DFT results

Sn4GeSe5 in I4 / r2SCAN / lowest optical phonon at the zone centre (negative if imaginary) -41.98 cm⁻¹